First-principles data

Calculations on Pd3In (Pm-3m) with LDA yield an average volume per atom of 15 Å³/atom.

With TASK, we obtain for AgCdHgBSe4 (I-4) an average electron effective mass of 0.10 m_e.

Calculations on the point defect S_Se in Y4AsP2Se (P2/m) (sublattice concentration 1/4) with HISS yield a near-Fermi-level density of states (DOS, window half-width ≈ 0.4 eV) of 0.193 states/eV per atom.

Calculations on the neutral point defect Va_Cd (site 2 of 4) in ordered Cd0.8Hg0.2S0.2Se0.8 (Imm2) (30-atom supercell, referenced to the pure elements) with r²SCAN+rVV10 yield an E_form of 4.0 eV.

Calculations on the (110) surface of Mn2CoZn (P4mm) (8.0 Å film) with HSE06 yield a near-Fermi-level density of states (DOS, window half-width ≈ 0.2 eV) of 0.257 states/eV per atom, a spin polarization near the Fermi level of 0.13 % and a maximum spin magnetic moment on a single atom of 4.089 μ_B.

With PBEsol, we obtain for a thin (001)-oriented layer of BaMg2Au (thickness ≈ 13 Å, indices referred to the ordered cell, Li substituted for the outermost Mg) a near-Fermi-level density of states (DOS, window half-width ≈ 0.2 eV) of 0.656 states/eV per atom.

Calculations on the point defect Si_Ga in GaPSe3Te (P1) (sublattice concentration 1/6) with HSE06 yield a calculated maximum gap around the Fermi energy of 1.483 eV and a calculated E_gap (HOMO-LUMO) of 0.000 eV.

With PBEsol, we obtain for the neutral point defect Va_Sn (site 3 of 3) in Sr2Ag3AlSn4 (P-4m2) (supercell size: 30 atoms) a near-Fermi-level density of states (DOS, window half-width ≈ 0.4 eV) of 0.294 states/eV per atom.

With r2SCAN, we obtain for Ge substituting for Al in Cu3Al (Pm-3n) (1 in 8) a substitution energy of 0.6 eV.

Calculations on ordered Mg0.5Hg0.5Te (Pmn21) with PET-MAD-S 1.6 (machine-learned potential) yield an E_f of -0.6 eV atom⁻¹.

Calculations on CaCu2S2 (P-3m1) with r2SCAN yield an average volume per atom of 17 Å³/atom.

With SG4, we obtain for zeta′-Au5Sn a near-Fermi-level density of states (DOS, window half-width ≈ 0.4 eV) of 0.270 states/eV per atom.

With PET-MAD-S 1.6 (machine-learned potential), we obtain for Cs2IBr3F2 (I4mm) an average volume per atom of 35 Å³/atom.

With r2SCAN, we obtain for La3FeAu (C2/m) an average volume per atom of 29 Å³/atom.

With OFR2, we obtain for the point defect Zn_In in silver indium diselenide (R-3m) (sublattice concentration 1/7) (remark: doubtful: it includes the strain energy of another functional's geometry) a substitution energy of 0.8 eV.

Calculations on the neutral point defect Mg_Co (site 3 of 4) in Mg3HfCo8 (P3m1) (supercell size: 36 atoms) with r2SCAN yield a near-Fermi-level density of states (DOS, window half-width ≈ 0.4 eV) of 0.772 states/eV per atom, a spin polarization near the Fermi level of -51.34 %, a total spin magnetic moment of the cell of 33.75 μ_B and a maximum spin magnetic moment on a single atom of 1.849 μ_B.

With r2SCAN, we obtain for a (100)-oriented LaCo2SiP surface (I4mm) (7.9 Å slab) (remark: doubtful) a surface formation energy of 1.5 J m⁻².

Calculations on Sn6Te2Se3 (C2) with PBEsol yield an E_f of -0.2 eV atom⁻¹.

Calculations on the point defect As_Te in ordered Cd0.25Hg0.75Se0.75Te0.25 (R3m) (sublattice concentration 1/4) with optPBE-vdW (remark: doubtful) yield a total spin magnetic moment of the cell of 0.011 μ_B and a maximum spin magnetic moment on a single atom of 0.001 μ_B.

Calculations on Mn substituting for Mg (7-fold site) in Ba2Mg6Sn3 (P31m) (1 in 18) with AM05 yield a near-Fermi-level density of states (DOS, window half-width ≈ 0.4 eV) of 0.398 states/eV per atom, a spin polarization near the Fermi level of -3.81 %, a total spin magnetic moment of the cell of 4.015 μ_B and a maximum spin magnetic moment on a single atom of 3.978 μ_B.

With PBEsol, we obtain for a (100)-oriented ordered InAs0.2Sb0.8 surface (I-4) (5.1 Å slab) a calculated band-gap energy of 0.3 eV.

With SevenNet-0 (machine-learned potential), we obtain for a (100)-oriented SrHfIr2Al surface (I-4m2) (8.5 Å slab) a surface formation energy of 1.1 J m⁻².

With rev-vdW-DF2, we obtain for the neutral point defect Va_Al (5-fold site) in SrMgAgAl2 (Imm2) (supercell size: 25 atoms) a near-Fermi-level density of states (DOS, window half-width ≈ 0.4 eV) of 0.502 states/eV per atom.

Calculations on the point defect P_Ge in zinc metagermanate ilmenite (sublattice concentration 1/8) with optB86b-vdW+U yield a calculated maximum gap around the Fermi energy of 2.683 eV and a calculated E_gap (HOMO-LUMO) of 0.000 eV.

Calculations on the neutral point defect Va_Ba in BaRh2P2 (I4/mmm) (25-atom supercell, referenced to the pure elements) with LDA yield an E_form of 3.2 eV.

With r²SCAN-L, we obtain for Hf5TiNbN7 (R3m) (remark: doubtful: it includes the strain energy of another functional's geometry) an E_f of -1.8 eV atom⁻¹.

With BEEF-vdW, we obtain for a (110)-oriented Sc4ZrRh surface (C2/m) (6.3 Å slab) (remark: doubtful: it includes the strain energy of another functional's geometry) a surface formation energy of 1.5 J m⁻².

With r2SCAN, we obtain for the neutral point defect Va_S (next to 4 Ni) in CoNi5S8 (I-4m2) (supercell size: 28 atoms) an avg. 1NN radial relaxation around the defect (+ outward, − inward) of 0.161 Å and a maximum atomic displacement in the host lattice of 0.387 Å.

With AM05, we obtain for Mg14NiSn (P-6m2) a near-Fermi-level density of states (DOS, window half-width ≈ 0.4 eV) of 0.384 states/eV per atom.

Calculations on a (001)-oriented iron monoboride surface (Pnma) (5.9 Å slab) with PBEsol yield a near-Fermi-level density of states (DOS, window half-width ≈ 0.2 eV) of 0.607 states/eV per atom, a spin polarization near the Fermi level of -51.79 % and a maximum spin magnetic moment on a single atom of 1.896 μ_B.

Calculations on a neutral O vacancy (next to 1 U) in a sheet of UB2O6 (27-atom cell, from the pure elements) with PBEsol yield an E_form of 4.5 eV.

Calculations on Pd8GaGe2 (Immm) with PBEsol yield an average volume per atom of 15 Å³/atom.